Simulation summary

According to DFT (r2SCAN), a neutral Nb vacancy in Nb4Pd5 [I4/mmm] (27-atom cell) has a mean outward displacement of first-shell atoms from the defect site of -0.018 Å and a largest displacement of a host atom of 0.190 Å.
According to DFT (r2SCAN), Sc6Se2S3 [No. 12] has a unit-cell parameter a of 6.401 Å, a lattice parameter b of 11.10 Å and a c-axis lattice parameter of 6.507 Å.
At the hybrid DFT (HSE06) level, BaSrLa2Co4O10 [No. 139] (remark: doubtful: the run may have ended in a false, metastable or unconverged electronic or spin state) shows a density of states within about 0.4 eV of the Fermi energy of 0.100 states/eV per atom, a spin polarization ratio near the Fermi energy of 68.58 % and a maximum local spin moment of 2.328 μ_B.
According to DFT-PBEsol, Eu2CuAu3Ge4 [No. 21] has an average distance from Au to its 4 nearest neighbors of 2.586 Å.
At the BLYP level, TiMnSb (100) [No. 129] (t_film = 6.1 Å) (remark: doubtful) shows a WF of 3.32 eV.
At the DFT (LDA) level, the Sn(Si) defect (site 2 of 2) in WTiSi2C4 [No. 156] (12.5% Sn doping) shows a density of states within about 0.4 eV of the Fermi energy of 0.274 states/eV per atom.
According to rVV10, W2Mo3S6Se4 [Cm] (remark: without LO-TO splitting) has a highest phonon wavenumber at q = 0 (without LO–TO splitting) of 410 cm^-1.
According to DFT (r2SCAN), Au8Ag (110) [No. 139] (t_film = 18.3 Å) has a surface formation energy of 1.00 J/m2.
According to mTASK, the Sb(Hg) defect in BeHgS2 [No. 160] (1 out of 13) has a calculated largest E_g near the Fermi energy of 1.915 eV and a calculated highest occupied to lowest unoccupied eigenvalue gap of 0.000 eV.
At the DFT (r2SCAN) level, AgSbO2 [No. 11] shows a reciprocal of the direction-averaged inverse hole effective mass of 0.873 mₑ, a G_VRH of 19.43 GPa, a VRH Young's modulus of 49.18 GPa, a highest Γ-point phonon frequency of the simulation cell of 694.9 cm^-1, a ν_VRH of 0.266 and a speed of sound (longitudinal, polycrystalline) of 3.122 km/s.
According to DFT-PBEsol, Sr3Cu2Ga7 (100) [No. 12] (t_film = 9.1 Å) has a WF of 3.22 eV.
At the MS0 level, BaCaAu2 (110) [No. 225] (t_film = 10.7 Å) shows a WF of 2.20 eV.
At the hybrid DFT (HSE06) level, a (001) slab of CoSe2 (~10 Å thick) shows a WF of 5.74 eV.
At the DFT-PBEsol level, CdSn4Te5 (110) [No. 79] (t_film = 13.9 Å) shows a density of states within about 0.2 eV of the Fermi energy of 0.111 states/eV per atom.
At the DFT-PBEsol level, SrAgCuGe2 [No. 22] shows a volume of 19.5 Å³/atom.
According to DFT (r2SCAN), PbSnSe2 (100) [No. 129] (t_film = 4.4 Å) has a calculated band-gap energy of 1.48 eV.